Calculated properties

[PBEsol+DMFT at 1200 K with a fixed double counting] CoRh2Zn (Fm-3m), double counting: fixed, kelvin: 1200: magnetic-ion contribution to the states at the poorer edge of the DMFT gap (0 if there is no gap or a wide band sets it) = 0.0 %
[DFT (r2SCAN)] hexagonal BiEu3Li3Pb2 (No. 187): shear modulus of elasticity = 26 GPa, modulus of elasticity = 62 GPa